{"formula": "single Cu adatom at a B-type step on Cu(111) with Ni in every other edge site", "xc": "transition-state theory on PBEsol with r2SCAN+rVV10's prefactor", "remark": "the same calculation in r2SCAN+rVV10 missed its lab check on barriers; the added element's arrangement is assumed", "hopping rate per path along the step edge, at its foot, at 25 °C [s⁻¹]": 130000, "hopping rate per path along the step edge, at its foot, at 100 °C [s⁻¹]": 3.7e+06, "hopping rate per path along the step edge, at its foot, at 250 °C [s⁻¹]": 1.7e+08, "hopping rate per path along the step edge, at its foot, at 400 °C [s⁻¹]": 1.4e+09}